DFT results

Within r2SCAN+rVV10, Ni3AgSn2Sb (space group Cm) is found to have a volume of 17.0 Å³/atom. Within PET-OMAD-S (machine-learned potential), Mg2CdHgSe4 (space group I-42m) is found to have a volume of 27.3 Å³/atom.